Relaxed structures from a DFT study of the reaction N-H* + N-Si(NH2)3* → (N)2Si(NH2)2* + NH3 (condensation; following N-H* + SiCl4 → N-SiCl3* + HCl and then N-SiCl3* + NH3 → N-SiCl2(NH2)* + HCl and then N-SiCl2(NH2)* + NH3 → N-SiCl(NH2)2* + HCl and then N-SiCl(NH2)2* + NH3 → N-Si(NH2)3* + HCl; the grafted Si is bonded to one NH of the surface) on β-Si3N4(0001) with 6.0 NH2 and 6.0 NH per nm²

They can include metastable forms, forms that only their symmetry keeps from distorting, and reference structures, such as a clean host or a free molecule. Many lattices were held, and may come from another functional. Learned potentials proposed many of the starting structures, and made any amorphous part.

A slab (3 Cl, 44 H, 69 N and 46 Si atoms), relaxed in r2SCAN+rVV10 with the first 60 atoms held:
162
Lattice="13.1581 0 0 -6.5791 11.3953 0 0 0 25" pbc="T T F"
H 10.907 0.976 6
H 6.859 1.361 6
H 1.971 1.461 6
H 4.328 4.775 6
H 0.28 5.159 6
H 8.55 5.26 6
H -2.251 8.573 6
H 6.859 8.958 6
H 1.971 9.058 6
H 4.546 1.866 6.36
H -0.657 2.727 6.36
H 9.268 3.005 6.359
H -2.033 5.664 6.36
H 5.922 6.525 6.36
H 2.69 6.803 6.359
H 4.546 9.463 6.36
H -0.657 10.323 6.36
H -3.89 10.602 6.359
N 8.772 0 7.197
Si 10.487 0.212 7.197
Si 7.731 1.378 7.197
Si 1.52 2.207 7.197
N -0.203 2.392 7.197
N 4.609 2.426 7.197
N 8.752 2.779 7.197
N 2.193 3.798 7.197
Si 3.908 4.011 7.197
Si 1.152 5.177 7.197
Si 8.099 6.006 7.197
N -1.97 6.225 7.197
N 6.376 6.19 7.197
N 2.173 6.577 7.197
N -4.386 7.597 7.197
Si -2.672 7.809 7.197
Si 7.731 8.975 7.197
Si 1.52 9.804 7.197
N -0.203 9.989 7.197
N 4.609 10.023 7.197
N -4.406 10.375 7.197
N 4.386 0 8.649
N 10.985 1.02 8.649
N 1.97 1.372 8.649
N 6.782 1.406 8.649
Si 5.059 1.591 8.649
Si -1.152 2.42 8.649
Si 9.251 3.586 8.649
N -2.193 3.798 8.649
N 4.406 4.818 8.649
N 0.203 5.205 8.649
N 8.549 5.171 8.649
Si -1.52 5.39 8.649
Si 5.427 6.218 8.649
Si 2.672 7.384 8.649
N 4.386 7.597 8.649
N -2.173 8.617 8.649
N 1.97 8.969 8.649
N 6.782 9.003 8.649
Si 5.059 9.188 8.649
Si -1.152 10.017 8.649
Si -3.908 11.183 8.649
Si 10.493 0.201 10.103
Si 7.738 1.39 10.103
Si 1.504 2.207 10.102
N -0.22 2.39 10.095
N 4.619 2.414 10.094
N 8.76 2.791 10.093
N 2.192 3.799 10.131
Si 3.914 3.998 10.101
Si 1.158 5.187 10.101
Si 8.087 6.007 10.102
N -1.962 6.213 10.094
N 6.362 6.19 10.093
N 2.183 6.589 10.093
N -4.386 7.598 10.131
Si -2.665 7.798 10.103
Si 7.739 8.988 10.102
Si 1.503 9.802 10.102
N -0.22 9.988 10.095
N 4.616 10.009 10.096
N -4.4 10.391 10.094
N 2.192 11.392 10.136
Si 2.677 7.397 11.546
N 4.383 0.003 11.642
N 10.988 1.001 11.557
N 1.951 1.378 11.556
N 6.797 1.419 11.557
Si 5.078 1.587 11.555
Si -1.164 2.408 11.557
Si 9.246 3.601 11.555
N -2.193 3.799 11.644
N 4.41 4.803 11.554
N 0.215 5.227 11.555
N 8.532 5.174 11.555
Si -1.507 5.387 11.556
Si 5.422 6.205 11.555
N 4.391 7.598 11.647
N -2.167 8.6 11.557
N 1.944 8.965 11.561
N 6.796 9.018 11.557
Si 5.079 9.187 11.556
Si -1.169 10.009 11.554
Si -3.915 11.2 11.556
N -0.154 2.429 12.933
N 4.565 2.452 12.936
N 8.756 2.722 12.934
N 6.425 6.219 12.935
N -2.02 6.252 12.935
N 2.204 6.509 12.942
N -0.164 10.037 12.934
N 4.558 10.055 12.935
N -4.406 10.325 12.938
Si 10.476 0.236 13.028
Si 7.719 1.369 13.028
Si 1.539 2.21 13.02
Si 3.902 4.02 13.016
Si 1.141 5.154 13.017
Si 8.12 6.007 13.02
Si -2.681 7.827 13.023
Si 7.725 8.961 13.022
Si 1.523 9.823 13.008
N 2.197 3.8 13.177
N -4.386 7.598 13.182
N 2.19 11.393 13.206
H 4.155 1.82 13.624
H 9.511 2.678 13.62
H -0.494 3.105 13.619
H -2.436 5.619 13.62
H 3.016 6.354 13.552
H 6.086 6.9 13.616
H -3.648 10.279 13.621
H -0.506 10.717 13.616
H 4.24 9.422 13.663
H 1.89 7.844 14.067
N 10.916 1.159 14.413
N 6.716 1.308 14.422
N 2.104 1.381 14.424
N 4.331 4.945 14.409
N 0.139 5.103 14.418
N 8.682 5.174 14.422
N -2.242 8.73 14.425
N 1.962 8.838 14.373
N 6.721 8.889 14.426
H 11.896 1.375 14.534
H -0.531 5.854 14.528
H 1.795 0.429 14.563
H 6.055 2.056 14.579
H 8.374 4.221 14.564
H 5.307 5.159 14.559
H -1.267 8.952 14.572
H 6.09 9.658 14.607
H 10.5 0.838 15.277
H 7.156 0.999 15.278
H 2.049 1.917 15.281
H 3.864 4.688 15.268
H 0.648 4.95 15.28
H 8.649 5.708 15.281
H -2.684 8.433 15.284
H 7.201 8.611 15.273
Si 2.046 9.022 16.021
Cl 3.761 9.941 16.674
Cl 0.509 10.121 16.816
Cl 2.011 7.181 16.912

A slab (2 Cl, 46 H, 70 N and 46 Si atoms), relaxed in r2SCAN+rVV10 with the first 60 atoms held:
164
Lattice="13.1581 0 0 -6.5791 11.3953 0 0 0 25" pbc="T T F"
H 10.907 0.976 6
H 6.859 1.361 6
H 1.971 1.461 6
H 4.328 4.775 6
H 0.28 5.159 6
H 8.55 5.26 6
H -2.251 8.573 6
H 6.859 8.958 6
H 1.971 9.058 6
H 4.546 1.866 6.36
H -0.657 2.727 6.36
H 9.269 3.005 6.359
H -2.033 5.664 6.36
H 5.922 6.525 6.36
H 2.689 6.803 6.359
H 4.546 9.463 6.36
H -0.657 10.323 6.36
H -3.89 10.602 6.359
N 8.772 0 7.197
Si 10.487 0.212 7.197
Si 7.731 1.379 7.197
Si 1.52 2.207 7.197
N -0.203 2.392 7.197
N 4.609 2.426 7.197
N 8.752 2.779 7.197
N 2.193 3.798 7.197
Si 3.908 4.011 7.197
Si 1.152 5.177 7.197
Si 8.099 6.006 7.197
N -1.97 6.225 7.197
N 6.376 6.191 7.197
N 2.173 6.577 7.197
N -4.386 7.597 7.197
Si -2.672 7.809 7.197
Si 7.731 8.975 7.197
Si 1.52 9.804 7.197
N -0.203 9.989 7.197
N 4.609 10.023 7.197
N -4.406 10.375 7.197
N 4.386 0 8.649
N 10.985 1.02 8.649
N 1.97 1.372 8.649
N 6.783 1.406 8.649
Si 5.059 1.591 8.649
Si -1.152 2.42 8.649
Si 9.251 3.586 8.649
N -2.193 3.799 8.649
N 4.406 4.818 8.649
N 0.203 5.205 8.649
N 8.549 5.171 8.649
Si -1.52 5.389 8.649
Si 5.427 6.218 8.649
Si 2.672 7.384 8.649
N 4.386 7.597 8.649
N -2.173 8.617 8.649
N 1.97 8.969 8.649
N 6.782 9.003 8.649
Si 5.059 9.188 8.649
Si -1.152 10.017 8.649
Si -3.908 11.183 8.649
Si 10.493 0.2 10.102
Si 7.739 1.389 10.102
Si 1.505 2.208 10.102
N -0.22 2.391 10.094
N 4.618 2.414 10.094
N 8.761 2.791 10.093
N 2.192 3.799 10.131
Si 3.914 3.998 10.101
Si 1.158 5.189 10.102
Si 8.086 6.006 10.102
N -1.961 6.212 10.093
N 6.361 6.19 10.093
N 2.182 6.59 10.093
N -4.385 7.597 10.132
Si -2.665 7.797 10.101
Si 7.739 8.988 10.102
Si 1.504 9.802 10.103
N -0.219 9.988 10.093
N 4.617 10.009 10.096
N -4.399 10.39 10.094
N 2.193 11.392 10.135
Si -1.17 10.011 11.55
N 4.382 0.005 11.64
N 10.989 1.001 11.557
N 1.95 1.378 11.556
N 6.797 1.42 11.555
Si 5.078 1.589 11.555
Si -1.163 2.407 11.557
Si 9.246 3.601 11.556
N -2.193 3.797 11.644
N 4.412 4.802 11.554
N 0.216 5.226 11.556
N 8.531 5.174 11.555
Si -1.507 5.385 11.555
Si 5.42 6.204 11.554
Si 2.675 7.397 11.55
N 4.39 7.597 11.647
N -2.167 8.601 11.555
N 1.942 8.965 11.564
N 6.797 9.018 11.557
Si 5.079 9.185 11.556
Si -3.914 11.201 11.556
N -0.155 2.427 12.935
N 4.571 2.454 12.937
N 8.753 2.726 12.937
N -2.024 6.249 12.933
N 6.425 6.219 12.935
N 2.203 6.51 12.943
N -0.167 10.044 12.931
N 4.558 10.053 12.935
N -4.403 10.323 12.938
Si 10.475 0.234 13.025
Si 7.719 1.369 13.024
Si 1.538 2.21 13.02
Si 3.903 4.021 13.017
Si 1.144 5.156 13.018
Si 8.119 6.007 13.019
Si -2.683 7.824 13.016
Si 7.725 8.963 13.023
Si 1.522 9.825 13.011
N 8.77 0 13.187
N 2.198 3.799 13.177
N -4.386 7.598 13.183
H 4.167 1.821 13.629
H 9.51 2.675 13.621
H -0.494 3.103 13.622
H -2.445 5.616 13.616
H 3.009 6.368 13.562
H 6.085 6.901 13.615
H -3.65 10.286 13.626
H -0.502 10.746 13.594
H 4.244 9.421 13.666
H 1.887 7.877 14.145
N 10.908 1.149 14.419
N 6.726 1.288 14.428
N 2.101 1.38 14.426
N 4.33 4.943 14.412
N 0.14 5.101 14.419
N 8.681 5.175 14.424
N -2.218 8.721 14.422
N 1.939 8.875 14.403
N 6.724 8.889 14.427
H 11.889 1.36 14.544
H -0.533 5.85 14.519
H -1.224 8.9 14.503
H 1.781 0.43 14.561
H 6.089 2.048 14.616
H 8.381 4.22 14.559
H 5.305 5.161 14.565
H 6.083 9.649 14.609
H 10.496 0.805 15.278
H 7.203 0.954 15.259
H 2.029 1.917 15.28
H 3.859 4.689 15.27
H 0.655 4.973 15.281
H 8.628 5.707 15.283
H -2.593 8.344 15.285
H 7.2 8.607 15.274
Si 2.059 9.174 16.041
H 0.031 10.332 16.325
N 1.008 10.396 16.582
Cl 3.919 9.803 16.692
Cl 1.79 7.354 16.997
H 1.11 10.744 17.525

A slab (2 Cl, 46 H, 70 N and 46 Si atoms), relaxed in r2SCAN+rVV10 with the first 60 atoms held:
164
Lattice="13.1581 0 0 -6.5791 11.3953 0 0 0 25" pbc="T T F"
H 10.907 0.976 6
H 6.859 1.361 6
H 1.971 1.461 6
H 4.328 4.775 6
H 0.28 5.159 6
H 8.55 5.26 6
H -2.251 8.573 6
H 6.859 8.958 6
H 1.971 9.058 6
H 4.546 1.866 6.36
H -0.657 2.727 6.36
H 9.269 3.005 6.359
H -2.033 5.664 6.36
H 5.922 6.525 6.36
H 2.689 6.803 6.359
H 4.546 9.463 6.36
H -0.657 10.323 6.36
H -3.89 10.602 6.359
N 8.772 0 7.197
Si 10.487 0.212 7.197
Si 7.731 1.379 7.197
Si 1.52 2.207 7.197
N -0.203 2.392 7.197
N 4.609 2.426 7.197
N 8.752 2.779 7.197
N 2.193 3.798 7.197
Si 3.908 4.011 7.197
Si 1.152 5.177 7.197
Si 8.099 6.006 7.197
N -1.97 6.225 7.197
N 6.376 6.191 7.197
N 2.173 6.577 7.197
N -4.386 7.597 7.197
Si -2.672 7.809 7.197
Si 7.731 8.975 7.197
Si 1.52 9.804 7.197
N -0.203 9.989 7.197
N 4.609 10.023 7.197
N -4.406 10.375 7.197
N 4.386 0 8.649
N 10.985 1.02 8.649
N 1.97 1.372 8.649
N 6.783 1.406 8.649
Si 5.059 1.591 8.649
Si -1.152 2.42 8.649
Si 9.251 3.586 8.649
N -2.193 3.799 8.649
N 4.406 4.818 8.649
N 0.203 5.205 8.649
N 8.549 5.171 8.649
Si -1.52 5.389 8.649
Si 5.427 6.218 8.649
Si 2.672 7.384 8.649
N 4.386 7.597 8.649
N -2.173 8.617 8.649
N 1.97 8.969 8.649
N 6.782 9.003 8.649
Si 5.059 9.188 8.649
Si -1.152 10.017 8.649
Si -3.908 11.183 8.649
Si 10.493 0.201 10.103
Si 7.738 1.39 10.103
Si 1.505 2.207 10.102
N -0.22 2.391 10.095
N 4.618 2.413 10.094
N 8.761 2.791 10.094
N 2.192 3.798 10.131
Si 3.914 3.998 10.101
Si 1.158 5.187 10.101
Si 8.086 6.006 10.102
N -1.962 6.212 10.093
N 6.361 6.19 10.093
N 2.182 6.589 10.092
N -4.386 7.598 10.133
Si -2.664 7.798 10.103
Si 7.739 8.988 10.101
Si 1.504 9.803 10.101
N -0.219 9.988 10.095
N 4.617 10.01 10.094
N -4.399 10.39 10.094
N 2.193 11.393 10.135
Si 2.673 7.396 11.548
N 4.385 0.003 11.642
N 10.991 1 11.558
N 1.949 1.376 11.556
N 6.797 1.421 11.556
Si 5.079 1.588 11.555
Si -1.163 2.408 11.558
Si 9.246 3.601 11.556
N -2.193 3.798 11.645
N 4.411 4.801 11.554
N 0.214 5.224 11.556
N 8.531 5.174 11.556
Si -1.507 5.386 11.555
Si 5.419 6.204 11.554
N 4.389 7.597 11.646
N -2.167 8.6 11.557
N 1.945 8.966 11.56
N 6.795 9.019 11.556
Si 5.077 9.185 11.553
Si -1.167 10.008 11.555
Si -3.912 11.201 11.555
N -0.157 2.426 12.938
N 4.565 2.453 12.935
N 8.756 2.723 12.935
N 6.425 6.222 12.934
N -2.022 6.25 12.935
N 2.199 6.509 12.939
N -0.164 10.03 12.937
N 4.553 10.049 12.933
N -4.4 10.322 12.937
Si 10.474 0.234 13.026
Si 7.719 1.369 13.027
Si 1.537 2.21 13.02
Si 3.9 4.021 13.017
Si 1.141 5.155 13.018
Si 8.119 6.006 13.021
Si -2.68 7.826 13.023
Si 7.729 8.961 13.015
Si 1.526 9.823 13.009
N 8.768 0 13.188
N 2.195 3.799 13.178
N -4.387 7.598 13.184
H 4.156 1.82 13.623
H 9.508 2.679 13.625
H -0.494 3.104 13.623
H -2.439 5.617 13.619
H 3.001 6.376 13.565
H 6.078 6.889 13.623
H 4.179 9.406 13.626
H -3.637 10.267 13.614
H -0.503 10.713 13.618
H 1.858 7.876 14.13
N 10.906 1.129 14.431
N 6.719 1.3 14.422
N 2.105 1.379 14.423
N 4.332 4.941 14.411
N 0.14 5.104 14.42
N 8.679 5.174 14.425
N -2.244 8.73 14.426
N 1.99 8.869 14.386
N 6.717 8.922 14.426
H -0.533 5.854 14.52
H 6.112 9.728 14.527
H 1.809 0.421 14.552
H 11.882 1.362 14.558
H 6.054 2.041 14.586
H 8.374 4.22 14.564
H 5.309 5.145 14.568
H -1.271 8.961 14.569
H 10.489 0.753 15.275
H 7.154 0.973 15.274
H 2.044 1.909 15.282
H 3.856 4.692 15.268
H 0.656 4.977 15.283
H 8.636 5.708 15.282
H -2.671 8.413 15.286
H 7.239 8.752 15.278
Si 2.033 9.136 16.036
H 4.25 9.848 16.262
N 3.317 10.144 16.524
Cl 0.36 10.052 16.827
Cl 2.099 7.265 16.926
H 3.313 10.481 17.477

A slab (2 Cl, 46 H, 70 N and 46 Si atoms), relaxed in r2SCAN+rVV10 with the first 60 atoms held:
164
Lattice="13.1581 0 0 -6.5791 11.3953 0 0 0 25" pbc="T T F"
H 10.907 0.976 6
H 6.859 1.361 6
H 1.971 1.461 6
H 4.328 4.775 6
H 0.28 5.159 6
H 8.55 5.26 6
H -2.251 8.573 6
H 6.859 8.958 6
H 1.971 9.058 6
H 4.546 1.866 6.36
H -0.657 2.727 6.36
H 9.269 3.005 6.359
H -2.033 5.664 6.36
H 5.922 6.525 6.36
H 2.689 6.803 6.359
H 4.546 9.463 6.36
H -0.657 10.323 6.36
H -3.89 10.602 6.359
N 8.772 0 7.197
Si 10.487 0.212 7.197
Si 7.731 1.379 7.197
Si 1.52 2.207 7.197
N -0.203 2.392 7.197
N 4.609 2.426 7.197
N 8.752 2.779 7.197
N 2.193 3.798 7.197
Si 3.908 4.011 7.197
Si 1.152 5.177 7.197
Si 8.099 6.006 7.197
N -1.97 6.225 7.197
N 6.376 6.191 7.197
N 2.173 6.577 7.197
N -4.386 7.597 7.197
Si -2.672 7.809 7.197
Si 7.731 8.975 7.197
Si 1.52 9.804 7.197
N -0.203 9.989 7.197
N 4.609 10.023 7.197
N -4.406 10.375 7.197
N 4.386 0 8.649
N 10.985 1.02 8.649
N 1.97 1.372 8.649
N 6.783 1.406 8.649
Si 5.059 1.591 8.649
Si -1.152 2.42 8.649
Si 9.251 3.586 8.649
N -2.193 3.799 8.649
N 4.406 4.818 8.649
N 0.203 5.205 8.649
N 8.549 5.171 8.649
Si -1.52 5.389 8.649
Si 5.427 6.218 8.649
Si 2.672 7.384 8.649
N 4.386 7.597 8.649
N -2.173 8.617 8.649
N 1.97 8.969 8.649
N 6.782 9.003 8.649
Si 5.059 9.188 8.649
Si -1.152 10.017 8.649
Si -3.908 11.183 8.649
Si 10.493 0.202 10.103
Si 7.739 1.39 10.103
Si 1.505 2.207 10.102
N -0.22 2.391 10.094
N 4.62 2.414 10.095
N 8.761 2.792 10.094
N 2.193 3.798 10.131
Si 3.914 3.997 10.101
Si 1.158 5.187 10.101
Si 8.086 6.005 10.103
N -1.962 6.212 10.093
N 6.361 6.191 10.094
N 2.181 6.589 10.092
N -4.385 7.597 10.134
Si -2.664 7.798 10.103
Si 7.74 8.987 10.1
Si 1.504 9.803 10.102
N -0.219 9.988 10.094
N 4.617 10.01 10.093
N -4.399 10.389 10.094
N 2.193 11.393 10.135
Si 2.671 7.397 11.548
N 4.386 0.003 11.642
N 10.99 1.002 11.558
N 1.95 1.375 11.555
N 6.8 1.419 11.558
Si 5.081 1.588 11.557
Si -1.164 2.409 11.557
Si 9.245 3.599 11.558
N -2.194 3.798 11.644
N 4.411 4.802 11.554
N 0.213 5.221 11.553
N 8.528 5.174 11.558
Si -1.508 5.385 11.554
Si 5.418 6.205 11.554
N 4.388 7.597 11.647
N -2.167 8.601 11.558
N 1.945 8.967 11.559
N 6.795 9.016 11.555
Si 5.076 9.184 11.55
Si -1.166 10.009 11.555
Si -3.91 11.201 11.554
N -0.156 2.429 12.935
N 4.566 2.454 12.936
N 8.759 2.718 12.937
N 6.424 6.225 12.935
N -2.024 6.25 12.934
N 2.193 6.504 12.933
N -0.161 10.032 12.935
N 4.558 10.052 12.927
N -4.398 10.321 12.936
Si 10.478 0.234 13.027
Si 7.721 1.364 13.03
Si 1.538 2.208 13.019
Si 3.899 4.022 13.017
Si 1.139 5.15 13.015
Si 8.118 6.007 13.023
Si -2.68 7.826 13.023
Si 7.728 8.962 13.013
Si 1.528 9.819 13.013
N 2.195 3.797 13.178
N -4.388 7.599 13.189
N 2.194 11.39 13.197
H 4.158 1.821 13.625
H 9.51 2.674 13.628
H -0.491 3.11 13.619
H -2.438 5.617 13.619
H 2.987 6.386 13.57
H 6.07 6.881 13.63
H 4.21 9.415 13.636
H -3.636 10.268 13.614
H -0.499 10.714 13.616
H 1.782 7.865 14.134
N 10.924 1.13 14.429
N 6.717 1.295 14.422
N 2.103 1.377 14.423
N 4.332 4.943 14.413
N 0.136 5.097 14.417
N 8.676 5.173 14.426
N -2.236 8.728 14.426
N 1.965 8.85 14.384
N 6.72 8.951 14.436
H 11.904 1.366 14.515
H -0.531 5.85 14.524
H 6.162 9.795 14.527
H 1.807 0.419 14.551
H 6.056 2.04 14.583
H 8.38 4.217 14.563
H 5.312 5.13 14.573
H -1.258 8.949 14.556
H 10.579 0.697 15.28
H 7.161 0.977 15.273
H 2.038 1.907 15.282
H 3.856 4.685 15.268
H 0.651 4.959 15.278
H 8.639 5.704 15.286
H -2.652 8.401 15.288
H 7.274 8.809 15.275
H 4.618 9.13 15.924
Si 2.282 9.072 16.01
N 3.848 9.663 16.316
Cl 1.938 7.241 16.923
Cl 1.033 10.399 16.975
H 4.07 9.961 17.257

A slab (2 Cl, 46 H, 70 N and 46 Si atoms), relaxed in r2SCAN+rVV10 with the first 60 atoms held:
164
Lattice="13.1581 0 0 -6.5791 11.3953 0 0 0 25" pbc="T T F"
H 10.907 0.976 6
H 6.859 1.361 6
H 1.971 1.461 6
H 4.328 4.775 6
H 0.28 5.159 6
H 8.55 5.26 6
H -2.251 8.573 6
H 6.859 8.958 6
H 1.971 9.058 6
H 4.546 1.866 6.36
H -0.657 2.727 6.36
H 9.268 3.005 6.359
H -2.033 5.664 6.36
H 5.922 6.525 6.36
H 2.69 6.803 6.359
H 4.546 9.463 6.36
H -0.657 10.323 6.36
H -3.89 10.602 6.359
N 8.772 0 7.197
Si 10.487 0.212 7.197
Si 7.731 1.378 7.197
Si 1.52 2.207 7.197
N -0.203 2.392 7.197
N 4.609 2.426 7.197
N 8.752 2.779 7.197
N 2.193 3.798 7.197
Si 3.908 4.011 7.197
Si 1.152 5.177 7.197
Si 8.099 6.006 7.197
N -1.97 6.225 7.197
N 6.376 6.19 7.197
N 2.173 6.577 7.197
N -4.386 7.597 7.197
Si -2.672 7.809 7.197
Si 7.731 8.975 7.197
Si 1.52 9.804 7.197
N -0.203 9.989 7.197
N 4.609 10.023 7.197
N -4.406 10.375 7.197
N 4.386 0 8.649
N 10.985 1.02 8.649
N 1.97 1.372 8.649
N 6.782 1.406 8.649
Si 5.059 1.591 8.649
Si -1.152 2.42 8.649
Si 9.251 3.586 8.649
N -2.193 3.798 8.649
N 4.406 4.818 8.649
N 0.203 5.205 8.649
N 8.549 5.171 8.649
Si -1.52 5.39 8.649
Si 5.427 6.218 8.649
Si 2.672 7.384 8.649
N 4.386 7.597 8.649
N -2.173 8.617 8.649
N 1.97 8.969 8.649
N 6.782 9.003 8.649
Si 5.059 9.188 8.649
Si -1.152 10.017 8.649
Si -3.908 11.183 8.649
Si 10.493 0.2 10.103
Si 7.738 1.39 10.102
Si 1.505 2.208 10.102
N -0.22 2.391 10.095
N 4.618 2.414 10.094
N 8.761 2.791 10.094
N 2.192 3.799 10.131
Si 3.914 3.998 10.101
Si 1.158 5.188 10.102
Si 8.086 6.006 10.102
N -1.962 6.212 10.094
N 6.361 6.19 10.093
N 2.183 6.589 10.094
N -4.385 7.597 10.132
Si -2.665 7.798 10.102
Si 7.739 8.988 10.102
Si 1.504 9.802 10.103
N -0.22 9.988 10.093
N 4.617 10.009 10.096
N -4.4 10.39 10.095
N 2.193 11.392 10.135
N 4.382 0.005 11.641
N 10.989 1.001 11.557
N 1.95 1.378 11.556
N 6.797 1.42 11.555
Si 5.078 1.589 11.555
Si -1.164 2.407 11.557
Si 9.246 3.601 11.556
N -2.193 3.797 11.644
N 4.411 4.802 11.554
N 0.216 5.226 11.556
N 8.532 5.174 11.555
Si -1.506 5.384 11.555
Si 5.42 6.204 11.554
Si 2.675 7.397 11.55
N 4.39 7.597 11.647
N -2.167 8.601 11.556
N 1.942 8.965 11.563
N 6.797 9.019 11.558
Si 5.079 9.185 11.556
Si -1.17 10.011 11.55
Si -3.914 11.201 11.556
N -0.155 2.427 12.935
N 4.57 2.454 12.938
N 8.753 2.726 12.937
N -2.023 6.249 12.933
N 6.425 6.22 12.935
N 2.203 6.51 12.943
N -0.167 10.044 12.931
N 4.558 10.053 12.934
N -4.402 10.323 12.938
Si 10.475 0.233 13.026
Si 7.719 1.369 13.024
Si 1.538 2.21 13.02
Si 3.902 4.021 13.017
Si 1.144 5.156 13.018
Si 8.119 6.007 13.02
Si -2.683 7.823 13.017
Si 7.725 8.963 13.023
Si 1.522 9.825 13.011
N 8.77 0 13.187
N 2.197 3.799 13.177
N -4.386 7.598 13.184
H 4.167 1.821 13.63
H 9.51 2.675 13.621
H -0.495 3.102 13.622
H -2.441 5.616 13.617
H 3.008 6.367 13.562
H 6.085 6.901 13.615
H -3.649 10.286 13.626
H -0.503 10.743 13.596
H 4.244 9.421 13.666
H 1.886 7.876 14.143
N 10.909 1.148 14.419
N 6.727 1.29 14.429
N 2.1 1.379 14.426
N 4.331 4.943 14.412
N 0.141 5.102 14.42
N 8.68 5.175 14.425
N -2.218 8.719 14.424
N 1.938 8.875 14.402
N 6.724 8.889 14.427
H 11.89 1.356 14.545
H -0.527 5.854 14.524
H -1.224 8.892 14.512
H 1.78 0.429 14.559
H 6.091 2.052 14.615
H 8.379 4.22 14.561
H 5.306 5.16 14.564
H 6.083 9.649 14.611
H 10.496 0.804 15.278
H 7.208 0.964 15.26
H 2.025 1.916 15.281
H 3.86 4.689 15.27
H 0.658 4.97 15.281
H 8.63 5.707 15.283
H -2.602 8.348 15.284
H 7.199 8.604 15.274
Si 2.062 9.17 16.04
H 0.039 10.342 16.312
N 1.013 10.394 16.581
Cl 3.924 9.794 16.688
Cl 1.791 7.349 16.992
H 1.108 10.739 17.526

A slab (1 Cl, 48 H, 71 N and 46 Si atoms), relaxed in r2SCAN+rVV10 with the first 60 atoms held:
166
Lattice="13.1581 0 0 -6.5791 11.3953 0 0 0 25" pbc="T T F"
H 10.907 0.976 6
H 6.859 1.361 6
H 1.971 1.461 6
H 4.328 4.775 6
H 0.28 5.159 6
H 8.55 5.26 6
H -2.251 8.573 6
H 6.859 8.958 6
H 1.971 9.058 6
H 4.546 1.866 6.36
H -0.657 2.727 6.36
H 9.268 3.005 6.359
H -2.033 5.664 6.36
H 5.922 6.525 6.36
H 2.69 6.803 6.359
H 4.546 9.463 6.36
H -0.657 10.323 6.36
H -3.89 10.602 6.359
N 8.772 0 7.197
Si 10.487 0.212 7.197
Si 7.731 1.378 7.197
Si 1.52 2.207 7.197
N -0.203 2.392 7.197
N 4.609 2.426 7.197
N 8.752 2.779 7.197
N 2.193 3.798 7.197
Si 3.908 4.011 7.197
Si 1.152 5.177 7.197
Si 8.099 6.006 7.197
N -1.97 6.225 7.197
N 6.376 6.19 7.197
N 2.173 6.577 7.197
N -4.386 7.597 7.197
Si -2.672 7.809 7.197
Si 7.731 8.975 7.197
Si 1.52 9.804 7.197
N -0.203 9.989 7.197
N 4.609 10.023 7.197
N -4.406 10.375 7.197
N 4.386 0 8.649
N 10.985 1.02 8.649
N 1.97 1.372 8.649
N 6.782 1.406 8.649
Si 5.059 1.591 8.649
Si -1.152 2.42 8.649
Si 9.251 3.586 8.649
N -2.193 3.798 8.649
N 4.406 4.818 8.649
N 0.203 5.205 8.649
N 8.549 5.171 8.649
Si -1.52 5.39 8.649
Si 5.427 6.218 8.649
Si 2.672 7.384 8.649
N 4.386 7.597 8.649
N -2.173 8.617 8.649
N 1.97 8.969 8.649
N 6.782 9.003 8.649
Si 5.059 9.188 8.649
Si -1.152 10.017 8.649
Si -3.908 11.183 8.649
Si 10.492 0.201 10.103
Si 7.737 1.386 10.104
Si 1.504 2.207 10.103
N -0.222 2.39 10.097
N 4.619 2.412 10.096
N 8.759 2.79 10.093
N 2.193 3.797 10.131
Si 3.915 3.996 10.101
Si 1.159 5.188 10.101
Si 8.087 6.011 10.099
N -1.962 6.213 10.094
N 6.362 6.189 10.093
N 2.182 6.59 10.093
N -4.385 7.6 10.129
Si -2.664 7.8 10.103
Si 7.739 8.989 10.102
Si 1.505 9.802 10.104
N -0.219 9.988 10.095
N 4.619 10.011 10.095
N -4.4 10.391 10.095
N 2.193 11.392 10.132
Si 9.245 3.607 11.545
Si 2.673 7.401 11.55
N 4.384 0.001 11.647
N 10.985 1.002 11.559
N 1.947 1.375 11.558
N 6.799 1.414 11.559
Si 5.081 1.585 11.558
Si -1.167 2.406 11.56
N -2.194 3.8 11.649
N 4.412 4.799 11.554
N 0.215 5.22 11.555
N 8.54 5.184 11.551
Si -1.505 5.388 11.554
Si 5.418 6.204 11.553
N 4.39 7.597 11.645
N -2.168 8.6 11.557
N 1.948 8.971 11.56
N 6.798 9.014 11.557
Si 5.079 9.184 11.554
Si -1.165 10.007 11.556
Si -3.914 11.198 11.558
N -0.16 2.43 12.943
N 4.565 2.45 12.939
N 8.728 2.737 12.917
N 6.423 6.212 12.935
N -2.016 6.253 12.936
N 2.2 6.503 12.93
N -0.158 10.023 12.934
N 4.567 10.055 12.93
N -4.408 10.322 12.94
Si 10.468 0.223 13.027
Si 7.714 1.367 13.038
Si 1.536 2.207 13.021
Si 3.9 4.019 13.015
Si 1.147 5.155 13.014
Si 8.117 6.01 13.013
Si -2.678 7.829 13.025
Si 7.722 8.96 13.024
Si 1.534 9.814 13.025
N 8.766 0.004 13.19
N 2.195 3.795 13.179
N -4.383 7.597 13.184
H 4.139 1.817 13.618
H -0.479 3.132 13.614
H -2.407 5.617 13.63
H 2.986 6.4 13.579
H 6.085 6.895 13.616
H -3.649 10.278 13.622
H -0.527 10.656 13.642
H 9.336 2.926 13.704
H 4.232 9.422 13.655
H 1.841 7.895 14.185
N 2.1 1.376 14.426
N 4.331 4.935 14.417
N 0.147 5.109 14.425
N 8.648 5.168 14.437
N -2.242 8.726 14.43
N 2.006 8.887 14.394
N 6.723 8.874 14.43
N 10.994 0.934 14.511
H 11.933 1.316 14.495
N 6.78 1.362 14.464
H -0.5 5.882 14.527
H 1.787 0.423 14.56
H 6.022 2.004 14.622
H 5.31 5.141 14.561
H -1.269 8.926 14.614
H 6.067 9.617 14.627
H 8.167 4.304 14.656
H 10.369 1.571 14.986
H 7.022 0.787 15.256
H 2.029 1.911 15.281
H 3.88 4.638 15.272
H 0.686 4.995 15.275
H 8.677 5.763 15.256
H -2.723 8.459 15.279
H 7.204 8.586 15.272
H 3.875 10.798 15.769
Si 2.174 9.14 16.057
N 3.552 10.061 16.401
Cl 0.402 10.05 16.781
N 2.207 7.667 16.919
H 3.094 7.27 17.188
H 3.731 10.318 17.361
H 1.473 7.431 17.565
